compound & symmetry & system & experiment & functional & remark & result \\
\hline
Pb3SSeTe & P21/m & (110) surface, 7.7 Å film & - & DFT-HSE06 & - & calculated band gap 1.8 eV \\
MnNiS4 & - & point defect As_S (next to 1 Mn and 2 Ni) in a sheet, 1 in 24 & - & DFT-r2SCAN & - & ΔE_sub 0.9 eV \\
Ag3Cu7 & Pmmm, No. 47 & (1 1 0)-oriented surface, 6.1 Å film & - & DFT-HSE06 & doubtful: the cells may differ in a second way, such as a distortion that only some of them made, so their differences needn't come from the stated change & work function 4.4 eV \\
MgO4SnZn & Imma, No. 74 & point defect Mg_Sn^{0}, 28-atom cell & - & DFT-HSE06 & - & calculated widest DOS gap near the Fermi level EF 2.448 eV; calculated E_LUMO − E_HOMO 0.000 eV; total magnetic moment per cell 1.999 μ_B; largest atomic spin magnetic moment 0.423 μ_B \\
SbSn2Te4 & Fdd2, No. 43 & - & - & SevenNet-0 (machine-learned potential) & - & Debye temperature (elastic) 114.8 K \\
Co3GeY2 & R-3m, No. 166 & point defect Co_Y^{0}, 24-atom cell & - & DFT-HSE06 & doubtful: the cells may be in different spin or electronic states, so their differences needn't come from the stated change & N(E) within ~0.4 eV of EF 0.347 states/eV per atom \\
Al2As2GaP & Imm2, No. 44 & (0 1 0)-oriented surface, 17.8 Å film & - & MACE-MPA-0 (machine-learned potential) & - & surface formation energy 0.7 J/m2 \\
Hf2S4Se2Ti & - & point defect Se_S^{0} (next to 2 Hf and 1 Ti) in a sheet, 27-atom cell, from the pure elements & - & DFT-r2SCAN & - & ΔEf 0.4 eV \\
MoTa6W5 & Immm, No. 71 & point defect V_Ta^{0} (next to 1 Mo and 7 W), 24-atom cell & - & DFT-HSE06 & - & N(E) within ~0.4 eV of EF 0.692 states/eV per atom \\
PdRh2Ru & R-3m, No. 166 & (11-20)-oriented surface, 4.0 Å film & - & DFT-r2SCAN & - & mean distance to the closest neighbouring atom 2.539 angstrom; geometric slab thickness excluding atomic radii 2.694 angstrom; minimum nearest-neighbour distance 2.378 angstrom \\
BiCu4Sn3 & Pmm2, No. 25 & point defect Cd_Bi, 1 in 4 & - & DFT (LDA) & doubtful: it includes the strain energy of another functional's geometry & ΔE_sub -0.2 eV \\
Al2NiY & Cmmm, No. 65 & (1 0 0)-oriented surface, 4.2 Å film & - & DFT-r2SCAN & - & mean distance to the closest neighbouring atom 2.474 angstrom; geometric slab thickness excluding atomic radii 2.574 angstrom; minimum nearest-neighbour distance 2.344 angstrom \\
TiAl (titanium aluminide) & Pmma, No. 51 & (0 1 0)-oriented surface, 5.8 Å film & - & mBEEF & doubtful: it includes the strain energy of another functional's geometry & surface formation energy 1.7 J/m2 \\
ScHCl & R-3m & neutral Cl vacancy, 24-atom cell & - & r2SCAN+D3(BJ) & - & N(E) within ~0.4 eV of EF 0.200 states/eV per atom \\
tetragonal BTO & - & - & band gap 3.3 eV (perovskite, approximate) & SCAN+rVV10 & - & calculated widest DOS gap near the Fermi level EF 2.261 eV; calculated E_LUMO − E_HOMO 2.261 eV \\
AlAsInSb & P3m1, No. 156 & (11-20)-oriented surface, 8.6 Å film & - & DFT-r2SCAN & - & surface formation energy 0.5 J/m2 \\